Simulation summary

Crystal & Symmetry & Case & Theory & Remark & Result \\
\hline
hydroxylated m-HfO2(-111) slab with 2.3 singly coordinated and 2.3 bridge-bonded OH groups per nm² of surface & - & N atom (in C12H29N3Ta; bonded to 2 C and Ta, and to Hf of the surface) of the adsorbed product of the step O-H* + Ta(NtBu)(NEt2)3 → O-Ta(NtBu)(NEt2)2* + HNEt2, adsorption density 0.76 nm⁻² & PBEsol ΔSCF on r²SCAN+rVV10 geometries & not checked against measurements; the product may have lower forms & core-level N 1s binding-energy shift (relative to N bonded to 2 C and Ta in gaseous Ta(NtBu)(NEt2)3) 0.10 eV \\
VN (vanadium nitride) & P-6m2, #187 & vacancy-assisted Zn migration, V-site substitutional–vacancy pair, vacancy also on the V site & optB86b-vdW on r²SCAN geometries & not checked against measurements; a structure wasn't relaxed in its final electronic state & solute-vacancy binding energy (positive if they attract) 0.53 eV \\
rutile GeO2 & P42/mnm & Ni on Ge's site, charge -2, spin 1, about D2h symmetry, nucleus: Ge with 6 O at 1.81 to 1.93 Å, 2.84 Å from the atom with the most spin, mean of 2 alike & PBEsol on HSE06 geometries & - & quadrupole coupling eQVzz/h of ⁷³Ge -27.2 MHz; net spin on the atom (in its Voronoi cell) 0.000 electrons \\
amorphous SiOCN with 11% H (modelled as Si40O40N18C10H14) & - & reaction Si-N + HBr → Si-Br + H-N of one molecule with one Si-N bond, at one 1.73 Å bond picked as typical, with the attacked Si bonded to 3 O and 1 N, and the leaving N to 3 Si at angles of 115° and 122° to the bond & r²SCAN+rVV10 & the glass is a bond-switching model; the highest of 2 saddles & zero-point correction to the transition-state energy (relative to the free gas and the empty glass) 0.03 eV \\
third intermediate in the aqueous cleavage of the Zr-O bond of Zr(OSiH3)2(OH)-OSiH3 (a cluster model of a silicate of Zr) by HF2⁻ & - & 3 further explicit waters, etchant at 1 mol/L, a path on which the metal first binds the new group; at this point: with the bond whole and a new group other than water on the metal & B3LYP-D4/C-PCM & - & Zr-O distance (bond to the leaving group) 2.327 Å \\
Si-Si cleavage by HF2⁻(aq) in SiGe modeled as the Si(OH)3-Si(SiH3)2GeH3 cluster & - & associative attack at 1 molar etchant, with 3 more water molecules included explicitly & LC-ωPBE-D3(BJ)/SMD//B3LYP-D4 & this method missed its lab check & Gibbs energy of the product complex relative to the separated reactants (25 °C) -80.4 kJ/mol \\
oxidative attack of HO2⁻ on the Si–Si bond of the SiH2(SiH3)–SiH3 cluster model of Si in water & - & 1 M etchant, +6 explicit H2O, multi-step oxidation & r²SCAN-D4/SMD//B3LYP-D4 & this method missed its lab check & Gibbs energy barrier at 25 °C (largest rise from the reactants or any minimum reached first) 34.9 kJ/mol; log10 of the Eyring rate per bond in s⁻¹ (25 °C, 1 mol/L of etchant) 6.7 \\
HfSiO4 & I41/amd & La on Hf's site, net spin 1 μB at charge 0 and 0 μB at charge -1 & DFT-r2SCAN & less sure for a partly filled level; from an extrapolated curve; such barriers missed their lab check, and real ones can be far lower & classical capture barrier from the configuration-coordinate curves (hole capture at charge -1) 0.04 eV; Marcus capture barrier (hole capture at charge -1) 0.04 eV \\
H_i defect in amorphous In-Ga-Zn oxide, cation ratio In:Ga:Zn = 10:1:1 & - & sample-averaged & HSE06 (relaxed in HSE06) + transition-state theory with r²SCAN prefactors & a learned potential made the glass; the activation energy is too high, to judge by measurements & log10 of the defect's diffusivity in cm²/s (at 100 °C, Fermi level at the conduction band minimum, with trapping at charge -1) -19.3; log10 of the defect's diffusivity in cm²/s (at 200 °C, Fermi level at the conduction band minimum, with trapping at charge -1) -15.5; log10 of the defect's diffusivity in cm²/s (at 300 °C, Fermi level at the conduction band minimum, with trapping at charge -1) -13.0 \\
amorphous indium zinc oxide with an atomic In:Zn ratio of 1:3 & - & Zn atom (bonded to 3 O and 1 H; to 4 O without the defect; 1.80 Å from the defect) at an O vacancy holding two H (charge +2; as one H on metal and a hydroxyl; the missing O was bonded to 4 Zn; nearest metals Zn at 1.9 Å, Zn at 1.9 Å, Zn at 2.1 Å, Zn at 3.2 Å and Zn at 3.4 Å) & DFT-r2SCAN & not checked against measurements; a learned potential made the glass; without the cell's charged background, about 0.2 eV higher per unit of positive charge; with the core hole its sign may differ & initial-state Zn 1s binding-energy shift (relative to its element's mean in the defect-free film) 0.90 eV; initial-state Zn 1s binding-energy shift (relative to the same atom without the defect) 1.08 eV \\
alpha-alumina & - & nearest-neighbor La_Al–Ge_Al pair, charge 0, spin 1/2, about C1 symmetry, nucleus: O with 3 Al at 1.84 to 1.98 Å, 1 Ge at 2.15 Å and 1 La at 2.82 Å, 2.15 Å from the atom with the most spin & r²SCAN on HSE06 geometries & this charge is never the stable one; in a test radical the isotropic part was over 25% off the all-electron value & isotropic ¹⁷O hyperfine coupling a -147 MHz; axial ¹⁷O hyperfine coupling b (A∥ = a + 2b) -22.6 MHz \\
polar o-phase (Pca21) Hf0.5Zr0.5O2 (111) layer between two grounded Ir (111) contacts & - & 6 cation planes thick, ordered alloy, fcc Ir strained to fit the film, abrupt single-domain model, polarization counted from cubic fluorite, with 1/2 H added for each outermost cation at its top interface, polarized away from the top interface & r²SCAN+rVV10 & not checked against measurements & out-of-plane electric field in the film (negative if it opposes the polarization) 0.5 MV/cm \\